Compound & Case & Functional & Remark & Log10 of the reaction probability per collision from the gas (300 °C, if the layer doesn't block it) \\
\hline
reaction MoCp(CO)2(NO)* → Mo(cyclo[CCHCHCHCH])(CO)2(NO)* + H* on Mo(110) precovered with 11.4 O per nm² & surface cell area 1.75 nm² & harmonic transition-state theory on r²SCAN+rVV10//rev-vdW-DF2 & the same calculation in rev-vdW-DF2 missed its lab check on clean surfaces' barriers; the layer has a lower arrangement that the search missed; the layer rearranges into a higher form than its reference, and a lower one may exist; may be too fast, as any rise to the separated fragments isn't counted & 0.0 \\
the reaction CH3OH* → CH2OH* + H* on Rh(211) precovered with 1.7 (MeCp) per nm² & 1.78 nm² cell & harmonic transition-state theory on r²SCAN+rVV10//rev-vdW-DF2 & the same calculation in rev-vdW-DF2 missed its lab check on clean surfaces' barriers; the layer has a lower arrangement that the search missed; any barrier to entering the layer is left out; the slab's lower magnetic state isn't used & -0.1 \\
elementary step HCOOH* → COOH* + H* on the Ru(10$\bar{1}$5) surface precovered by 1.2 chd nm⁻² & 1.69 nm² cell, chd: 1,3-cyclohexadiene & harmonic transition-state theory on RPBE//rev-vdW-DF2 & any barrier to entering the layer is left out; the saddle is mainly another motion than the bond's breaking & -1.7 \\
elementary step Al(CH$_3$)$_2$Cl* ⟶ Al(CH$_3$)Cl* + CH$_3$* on Al$_3$Ta(110) (Al termination) precovered with 3.6 N(CH$_3$)$_2$/nm² & surface cell area 1.4 nm² & harmonic transition-state theory on RPBE//rev-vdW-DF2 & the layer rearranges into a higher form than its reference, and a lower one may exist; may be too fast, as any rise to the separated fragments isn't counted & -20.6 \\
reaction Ir(cod)(Cp)* → Ir(cyclo[CCH2CH2CHCHCH2CH2CH])(Cp)* + H* on Ir(211) precovered with 7.7 O per nm² & 1.82 nm² cell, cod: 1,5-cyclooctadiene & harmonic transition-state theory on rev-vdW-DF2 & this method missed its lab check on clean surfaces' barriers; the barrier may be too high, as the path starts above the reactants' lowest state; the barrier may be too low, as DFT didn't follow the whole path; any barrier to entering the layer is left out; DFT didn't follow the whole path; may be too fast, as any rise to the separated fragments isn't counted & -1.0 \\
reaction Si2Cl6* → 2 SiCl3* on Co/Si-terminated CoSi(100) precovered with 0.6 iPr-dad per nm² & 1.56 nm² cell, iPr-dad: 1,4-diisopropyl-1,4-diazabutadiene & harmonic transition-state theory on r²SCAN+rVV10//rev-vdW-DF2 & the same calculation in rev-vdW-DF2 missed its lab check on clean surfaces' barriers; the saddle is mainly another motion than the bond's breaking; the slab's lower magnetic state isn't used; may be too fast, as any rise to the separated fragments isn't counted; further bonds break past the saddle & 0.0 \\
reaction Sc(Me-amd)Cp2* → Sc(Me-amd)(Cp)* + (Cp)* on Al/Sc-terminated Al3Sc(111) precovered with 3.4 C2H5 per nm² & 2.03 nm² cell, Me-amd: N,N'-dimethylacetamidinate & harmonic transition-state theory on rev-vdW-DF2 & this method missed its lab check on clean surfaces' barriers; any barrier to entering the layer is left out; may be too fast, as any rise to the separated fragments isn't counted & -10.5 \\
Ni(CH$_2$CHCH$_2$)$_2$* ⟶ Ni(CH$_2$CHCH$_2$)(CH$_2$CHCH)* + H* on a 7.8 nm⁻² H-precovered, Si-terminated NiSi$_2$(111) surface & surface cell area 1.15 nm² & harmonic transition-state theory on r²SCAN+rVV10//rev-vdW-DF2 & the same calculation in rev-vdW-DF2 missed its lab check on clean surfaces' barriers; the barrier may be too high, as the path starts above the reactants' lowest state; the layer rearranges into a higher form than its reference, and a lower one may exist; may be too fast, as any rise to the separated fragments isn't counted & -6.4 \\
reaction Ni(CH2CHCH2)(Cp)* → Ni(cyclo[CCHCHCHCH])(CH2CHCH2)* + H* on Ni/Si-terminated NiSi(111) precovered with 2.6 H per nm² & surface cell area 1.16 nm² & harmonic transition-state theory on optB88-vdW//rev-vdW-DF2 & the same calculation in rev-vdW-DF2 missed its lab check on clean surfaces' barriers; the layer rearranges into a higher form than its reference, and a lower one may exist; any barrier to entering the layer is left out; may be too fast, as any rise to the separated fragments isn't counted & -0.9 \\
the reaction SiH2I2* → SiH2I* + I* on Si-terminated Mo3Si(110) precovered with 5.9 I per nm² & 1.35 nm² cell & harmonic transition-state theory on RPBE//rev-vdW-DF2 & any barrier to entering the layer is left out; only an estimate, as no saddle converged & -30.2 \\
decomposition of surface-bound SiH$_3$Cl to surface-bound SiH$_2$Cl and H on Si-terminated PtSi(011) (b < a < c) bearing an Cl precoverage of 6.3 per nm² & surface cell area 1.58 nm² & harmonic transition-state theory on RPBE//rev-vdW-DF2 & - & -18.5 \\
reaction AlCl* → Al* + Cl* on Al/Rh-terminated RhAl(110) precovered with 8.9 O per nm² & surface cell area 1.01 nm² & harmonic transition-state theory on rev-vdW-DF2 & this method missed its lab check on clean surfaces' barriers; the saddle has no imaginary mode on a rigid slab; the surface itself rearranges; the layer rearranges into a higher form than its reference, and a lower one may exist; may include a further rebuilding of the surface; any barrier to entering the layer is left out & 0.0 \\